hydroxylated (101) face of α-cristobalite SiO2 with 4.9 OH nm⁻² present as single silanols, band of the bend of CH bonded to two C and Ru (mixed with the C-C stretch of CH bonded to two C and Ru; the 3rd highest in wavenumber of 5 such; 2 modes per cell) at the reacting site after the step O-H* + Ru(EtCp)(dmpd) → O-Ru(EtCp)* + Hdmpd (dmpd = 2,4-dimethylpentadienyl), simulation cell of 1.6 nm² by r²SCAN+rVV10 (remark: not checked against measurements; the product may have lower forms) → I_IR per cell (E ⊥ surface) 0.9 km/mol
bare Co(0001) slab, MoOCl4 adsorbed, supercell area of 0.84 nm² by rev-vdW-DF2//r²SCAN+rVV10 (remark: this method missed its lab check on desorption; the adsorbed molecule has a nearly broken bond) → molecular adsorption energy (negative if bound) -3.45 eV
aqueous cleavage of the In-O bond of In(OH)2(H2O)-OZn(OH)(H2O)2 (a cluster model of an oxide of In, Ga, Zn or Sn, such as IGZO or ITO) by HCl, via initial addition of the incoming ligand to the metal, 1 M etchant as a preformed complex, 3 added explicit waters by r²SCAN-D4/SMD//B3LYP-D4 (remark: this method missed its lab check; the change with temperature is unreliable; the metal has fewer neighbors than in many solids, so may react far more easily than its film; the metal may hold too few waters; ωB97M-V's barriers on metals are below measured ones; forms with a further bridge, which can be much lower, were left out) → log10 of the pseudo-first-order Eyring rate constant per bond in s⁻¹ at 80 °C and 1 mol/L preassociated etchant 7.9
SiC in P63mc, B on Si's site at the Si core of the basal 30° Shockley partial, 4H polytype, Burgers vector 1/3⟨1-100⟩, line along ⟨11-20⟩, glide plane (0001), core structure: glide set, with its core atoms paired along the line, one defect per 12.3 Å of line by r2SCAN meta-GGA (remark: not checked against measurements) → charge transition level ε(+1/0) at the dislocation core, relative to the bulk VBM 1.42 eV, charge transition level ε(0/-1) at the dislocation core, relative to the bulk VBM 1.52 eV, charge transition level ε(0/-1) in the bulk, relative to the VBM 0.12 eV
amorphous In-Ga-Zn-O (In:Ga:Zn = 3:1:1), O atom (bonded to 2 In and 2 Zn at 1.96 to 2.23 Å), melt-quench model no. 2, without defects by HSE06 on r²SCAN geometries (remark: such values missed their lab check; a learned potential made the glass) → nuclear quadrupole coupling constant C_Q of ¹⁷O 3.18 MHz
Ir in Fm-3m, sheared along [001] on (110), cell otherwise free to relax by r2SCAN meta-GGA → volume strain ε_V under 1.4% applied shear strain 0.0 %, volume strain ε_V under 3.5% applied shear strain 0.1 %, volume strain ε_V under 7% applied shear strain 0.5 %, volume strain ε_V under 10.5% applied shear strain 1.2 %
an adlayer of NO on Ru(10-11), 0.93 nm² cell by optB88-vdW//rev-vdW-DF2 → mean adsorption energy per adsorbate at 1.1 per nm² (negative values mean binding) -2.99 eV, mean adsorption energy per adsorbate at 3.2 per nm² (negative values mean binding) -2.99 eV, mean adsorption energy per adsorbate at 4.3 per nm² (negative values mean binding) -2.97 eV, mean adsorption energy per adsorbate at 7.6 per nm² (negative values mean binding) -2.81 eV, mean adsorption energy per adsorbate at 8.6 per nm² (negative values mean binding) -2.81 eV, mean adsorption energy per adsorbate at 9.7 per nm² (negative values mean binding) -2.79 eV
amorphous In-Ga-Zn oxide (In:Ga:Zn = 2:2:1), O atom (bonded to 2 In and 1 Ga; to 1 In and 2 Ga without the defect; 1.82 Å from the defect) at interstitial H (charge -1; as a hydroxyl; nearest metals Zn at 2.6 Å, In at 2.7 Å, In at 2.8 Å, In at 3.0 Å and Ga at 3.2 Å) by r2SCAN meta-GGA (remark: such values missed their lab check; a learned potential made the glass; metals trap two of the electrons, and in HSE06 such forms are almost never as stable as charge +1; includes a lasting rearrangement of the glass) → nuclear quadrupole coupling constant C_Q of ¹⁷O -1.96 MHz, electric-field-gradient (EFG) asymmetry η 0.56
amorphous hydrogenated silicon carbonitride (a-SiCN:H) containing 39 at.% hydrogen (Si36N22C28H54 model), reaction Si-H + H2S → Si-SH + H2 of one molecule with one Si-H bond, at one 1.49 Å bond picked as typical, with the attacked Si bonded to H at 1.49, N at 1.73, N at 1.78 and C at 1.95 Å, and the leaving H to 1 Si, at the transition state by r²SCAN+rVV10 (remark: the glass is a bond-switching model) → imaginary normal-mode frequency with the remainder of the glass matrix immobilized 522 cm⁻¹, distance between the attacked Si and the leaving H 1.82 Å, distance between the attacked Si and the S of the molecule 2.75 Å, distance d(S–H) between the molecule's S and the H being transferred 2.06 Å, separation between the leaving and transferred hydrogen atoms 0.84 Å
CaNi2As2 in I4/mmm, r2SCAN structure by r²SCAN + Boltzmann transport with a constant relaxation time (remark: this method missed its lab check on Hall coefficients for a constant mean free path) → ordinary low-field Hall coefficient R_H for B ∥ a at 295 K (negative for electrons) 1.45 ×10⁻¹⁰ m³/C, ordinary Hall resistivity per unit field ρ_H/B at 295 K for weak B along c (negative for electron-like conduction) -0.510 ×10⁻¹⁰ m³/C, ordinary Hall coefficient R_0 in the weak-field limit at 295 K, averaged over directions (negative for electron-like carriers) 0.797 ×10⁻¹⁰ m³/C
amorphous-phase InGaZnO4, O atom (bonded to 1 Ga and 3 Zn at 1.85 to 2.13 Å), melt-quench model no. 6, without defects by r2SCAN meta-GGA (remark: such values missed their lab check; a learned potential made the glass) → nuclear quadrupole coupling constant C_Q of ¹⁷O -2.71 MHz, electric-field-gradient (EFG) asymmetry η 0.35
MoH2(cyclo[CCHCHCHCH])Cp adsorbed on Si-terminated hexagonal MoSi2(10-11) by rev-vdW-DF2 (remark: this method missed its lab check) → formation energy, ΔE_form, using solid Mo, CH4 gas and H2 gas as references 9.52 eV
H_O (one H on an O site) in amorphous In-Ga-Zn oxide with In:Ga:Zn = 3:1:2, site-averaged, E_F at the CBM, relative to ½O2 and ½H2 by HISS (remark: a learned potential made the glass; not checked against measurements) → formation energy of the defect in the +1 charge state 3.33 eV
amorphous In-Ga-Zn-O (In:Ga:Zn = 10:1:1), O atom (bonded to 4 In; 3.90 Å from the defect) at interstitial H (charge +1; as a hydroxyl; nearest metals In at 2.6 Å, In at 2.6 Å, In at 3.0 Å, In at 3.1 Å and In at 3.2 Å) by r2SCAN meta-GGA (remark: not checked against measurements; a learned potential made the glass; includes a lasting rearrangement of the glass; without the cell's charged background, about 0.2 eV higher per unit of positive charge; with the core hole its sign may differ) → initial-state contribution to the O 1s binding energy shift from the average over O atoms in the defect-free film 0.37 eV, initial-state ΔBE(O 1s) vs. the same atom without the defect 0.21 eV
RuH2(PF3)3 adsorbed on Al-terminated RuAl(100) by rev-vdW-DF2 (remark: this method missed its lab check) → E_f (vs. Ru(s), HF(g), PH3(g), H2(g)) -7.49 eV
the reaction Al(CH3)2* + MoO2Br2* → Al(CH3)2Br* + MoO2Br* on Mo(111) by harmonic transition-state theory on RPBE//rev-vdW-DF2 (remark: the barrier may be too low, as DFT didn't follow the whole path) → log10 of the forward reaction rate per site in s⁻¹ at unit coverages and 200 °C 5.7, log10 of the forward reaction rate per site in s⁻¹ at unit coverages and 300 °C 6.9, log10 of the forward reaction rate per site in s⁻¹ at unit coverages and 400 °C 7.7, log10 of the reverse reaction rate per site in s⁻¹ at unit coverages and 300 °C 2.8